## amorphous InGaZnO4 (cooled at 270 K/ps), Zn atom (bonded to 4 O; 2.90 Å from the defect) at interstitial H (charge -1; as a hydroxyl; nearest metals Ga at 2.5 Å, Ga at 2.6 Å, Zn at 2.6 Å, Ga at 2.8 Å and Zn at 2.9 Å)
DFT (r2SCAN) results
remark: such values missed their lab check; a learned potential made the glass; it may ionize in a larger cell; metals trap two of the electrons, and in HSE06 such forms are almost never as stable as charge +1
nuclear quadrupole coupling constant C_Q of ⁶⁷Zn: 23.4 MHz
quadrupolar asymmetry parameter ηQ: 0.14

## non-crystalline In–Ga–Zn oxide with [In]:[Ga]:[Zn] = 1:1:2, Zn atom (bonded to 4 O at 1.91 to 2.31 Å), defect-free, quenched sample 5
LAK on r²SCAN geometries results
remark: such values missed their lab check; a learned potential made the glass
nuclear quadrupole coupling constant C_Q of ⁶⁷Zn: 37.2 MHz